DFT results

[LAK] PdPtAsI (No. 156) (remark: doubtful): mean Fermi velocity ⟨v_F⟩ = 3.262 10⁵ m/s